DFT results

Sb substituting for Se in TiSSe (P-6m2) (1 in 8) was studied in LDA (remark: doubtful: it includes the strain energy of another functional's geometry), where its substitution energy E_sub equals 1.10 eV.
Within r2SCAN, the point defect La_Hf in a sheet of HfTiSe4 (1 out of 6) is found to have a substitution energy E_sub of 0.48 eV.
Sb substituting for As (site 2 of 2) in Al4PAs3 (Amm2) (1 in 12) was studied in PBE (remark: doubtful: it includes the strain energy of another functional's geometry), where its substitution energy E_sub equals 0.97 eV.
Within PBEsol, the point defect In_Ge (site 3 of 11) in Ge11Si (P1) (1 out of 22) (remark: doubtful) is found to have a substitution energy E_sub of 0.66 eV.
The point defect Pt_Au in β-Ti3Au (1 out of 8) was studied in PET-OMat-S (machine-learned potential), where its substitution energy E_sub equals -1.13 eV.
The point defect Zr_Ti in α-Ti (P63/mmc) (1 out of 36) was studied in MACE-MPA-0 (machine-learned potential), where its substitution energy E_sub equals 0.18 eV.
The point defect Ga_In (6-fold site) in Ni2In3 (P-3m1) (1 out of 18) was studied in r2SCAN (remark: doubtful: it includes the strain energy of another functional's geometry), where its substitution energy E_sub equals -0.25 eV.
The point defect N_As in InAs (P3m1) (1 out of 18) was studied in PBEsol (remark: doubtful), where its substitution energy E_sub equals 1.22 eV.
The point defect Sn_Al (site 1 of 3) in Al2O3 (R-3) (1 out of 16) was studied in PBE (remark: doubtful: it includes the strain energy of another functional's geometry), where its substitution energy E_sub equals 7.34 eV.
Bi substituting for Ge (site 3 of 3) in SnSi4C2Ge3 (Cm) (1 in 9) was studied in LDA (remark: doubtful: it includes the strain energy of another functional's geometry), where its substitution energy E_sub equals 1.67 eV.
Within WC, the point defect Hf_La in KLaTi2O6 (P4/mmm) (1 out of 4) (remark: doubtful: it includes the strain energy of another functional's geometry) is found to have a substitution energy E_sub of 3.04 eV.
Within LDA, the point defect N_C in Ti2CO2 (I-4m2) (1 out of 5) (remark: doubtful: it includes the strain energy of another functional's geometry) is found to have a substitution energy E_sub of -3.55 eV.
Within PBE, the point defect P_S (site 3 of 5) in CdHg5S5Se (P3m1) (1 out of 15) (remark: doubtful: it includes the strain energy of another functional's geometry) is found to have a substitution energy E_sub of 1.42 eV.
As substituting for Se in NaInSe2 (R-3m) (1 in 14) was studied in PBE+D3 (remark: doubtful: it includes the strain energy of another functional's geometry), where its substitution energy E_sub equals 2.17 eV.
Within PW91, the point defect Sc_Ca in CaMg2 (P63/mmc) (1 out of 12) (remark: doubtful: it includes the strain energy of another functional's geometry) is found to have a substitution energy E_sub of 0.67 eV.
Within optB88-vdW, the point defect P_As in Cu4SbAs (P4mm) (1 out of 4) (remark: doubtful: it includes the strain energy of another functional's geometry) is found to have a substitution energy E_sub of 0.10 eV.